Simulation summary

CsGdFeO3 (cesium gadolinium iron oxide) [P2_1/m, no. 11] | r2SCAN | Weiss constant θ -161 K
KReOBr4 [C2/m, no. 12] | r2SCAN | Weiss constant θ 165 K
Zn2Y (BaZnFe6O11) | r2SCAN | Weiss constant θ -942 K
Hf3Mn4P4 [Immm] | r2SCAN | Weiss constant θ 198 K
CoMn4O8 (cobalt manganese oxide) [R-3m, no. 166] | r2SCAN | Weiss constant θ -209 K
Fe-Ni-Al compound FeNi5Al6 [Cmmm, no. 65] | r2SCAN | Weiss constant θ 257 K
Hf-Mn-Ga compound Hf2MnGa2 [C2/m, no. 12] | r2SCAN (remark: With all its spins parallel, the crystal lies 73 meV per spin above this order in r2SCAN, which is far more than in the model. So its spins don't follow the model, and none of these values can be relied on) | Weiss constant θ 475 K
Sc8NiSn2 [C2/m] | r2SCAN | Weiss constant θ 78 K
EuCu2SiS4 [I-42m] | r2SCAN+U | Weiss constant θ -4.1 K
CoMn2O6 (cobalt manganese oxide) [C2/m, no. 12] | r2SCAN+U+rVV10 | Weiss constant θ 96 K
Y2CoGaC (yttrium cobalt gallium carbide) [P4/mmm, no. 123] | r2SCAN | Weiss constant θ -475 K
GeV4Se4S4 [F-43m, no. 216] | r2SCAN | Weiss constant θ 363 K
Ti3CrB4 [Pmmm] | r2SCAN | Weiss constant θ 302 K
BaMo6S8 [R-3] | r2SCAN | Weiss constant θ 41 K
Ba2MnCrO6 (barium manganese chromium oxide) [C2/m, no. 12] | r2SCAN | Weiss constant θ -201 K
SrTi4O8 (strontium titanium oxide) [C2/m, no. 12] | r2SCAN | Weiss constant θ 184 K